Calculated properties

1. In3Ga4AlAs8 (Amm2), neutral Ga vacancy, 32-atom cell, from the pure elements: DFT-LDA (remark: doubtful: it includes the strain energy of another functional's geometry) defect formation energy 3.23 eV
2. In6GaSb7 (#1), neutral O_i, 28-atom supercell, elemental reference states: r²SCAN+rVV10 (remark: doubtful: it includes the strain energy of another functional's geometry) defect formation energy -1.68 eV
3. Sr2AuSb (Fm-3m), neutral Au vacancy, 32-atom cell, from the pure elements: HSE (remark: doubtful: it includes the strain energy of another functional's geometry) defect formation energy 0.78 eV
4. YbCu4Cd (#216), neutral H_i, 24-atom supercell, elemental reference states: DFT-LDA (remark: doubtful: it includes the strain energy of another functional's geometry) defect formation energy -0.18 eV
5. MnCu4Sn (#8), neutral O_i, 36-atom supercell, elemental reference states: r²SCAN defect formation energy -0.58 eV
6. Sr2Pd4Sn3As (P-4m2), neutral Sn-on-Pd antisite (site 1 of 3), 30-atom cell, from the pure elements: optPBE-vdW (remark: doubtful: it includes the strain energy of another functional's geometry) defect formation energy 1.20 eV
7. MgY3Sc3Se8 (#166), neutral C_i, 30-atom supercell, elemental reference states: r²SCAN defect formation energy 2.74 eV
8. TiNb2Sn (#131), neutral Sn_Nb, 32-atom supercell, elemental reference states: GGA-PBEsol defect formation energy 0.09 eV
9. MgIrRhAl (#216), neutral Vac_Al, 32-atom supercell, elemental reference states: GGA-PBEsol defect formation energy 5.48 eV
10. Zr2Ti4MoN7 (#2), neutral Vac_N (next to 1 Mo, 4 Ti and 1 Zr), 42-atom supercell, elemental reference states: r²SCAN (remark: doubtful: the cells may differ in a second way, such as a distortion that only some of them made, so their differences needn't come from the stated change) defect formation energy 2.60 eV
11. Hf3Ge (#1), neutral Vac_Hf (next to 4 Ge), Hf-rich case, periodic cell with 32 atoms: r²SCAN defect formation energy 3.07 eV
12. Tl2Cu2ZrS4 (#12), neutral S_Cu, 27-atom supercell, elemental reference states: PET-OMat-S (machine-learned potential) defect formation energy 1.39 eV
13. Hg3Zn3Se2Te4 (#25), neutral Vac_Hg (site 2 of 3), 24-atom supercell, elemental reference states: r²SCAN+D3(BJ)-ATM defect formation energy 1.07 eV
14. KNa2ScI6 (#146), neutral Vac_Na (site 1 of 2), 30-atom supercell, elemental reference states: r²SCAN defect formation energy 3.72 eV
15. B2 WMo (#221), neutral Vac_W, W-rich case, periodic cell with 32 atoms: GGA-PBEsol defect formation energy 3.17 eV
16. FrCuCl3 (C2/c), neutral Cu vacancy, 30-atom cell, from the pure elements: TM (remark: doubtful: it includes the strain energy of another functional's geometry) defect formation energy 1.02 eV
17. La5Tl3 (#15), neutral La_Tl (next to 8 La and 2 Tl), Tl-rich case, periodic cell with 32 atoms: HSE (remark: doubtful: it includes the strain energy of another functional's geometry) defect formation energy 2.21 eV
18. KV5S8 (#12), neutral Va_S (site 1 of 4), 28-atom supercell, elemental reference states: GGA-PBEsol defect formation energy 2.84 eV
19. Zr3Ti3Ge2Si (#157), neutral Vac_Ge, 27-atom supercell, elemental reference states: r²SCAN+D3(BJ)-ATM defect formation energy 4.48 eV
20. Hf4TiS4Se6 (#156), neutral Se_i, 45-atom supercell, elemental reference states: DFT-LDA (remark: doubtful: it includes the strain energy of another functional's geometry) defect formation energy 1.30 eV
21. Ca2Rh4InSb3 (#115), neutral Vac_Sb (4-fold site), 30-atom supercell, elemental reference states: r²SCAN+SOC (remark: doubtful: it includes the strain energy of another functional's geometry) defect formation energy 2.54 eV
22. La3Rh2In3 (P31m), neutral In interstitial, 24-atom cell, from the pure elements: optB86b-vdW (remark: doubtful: it includes the strain energy of another functional's geometry) defect formation energy -0.43 eV
23. BeCdGe2As4 (I-4), neutral As-on-Cd antisite, 32-atom cell, from the pure elements: SG4 (remark: doubtful: it includes the strain energy of another functional's geometry) defect formation energy 1.66 eV
24. CdAs2 (cadmium diarsenide) (#92), neutral Vac_As (site 1 of 2), As-rich case, periodic cell with 24 atoms: PET-MAD-S 1.6 (machine-learned potential) defect formation energy 1.48 eV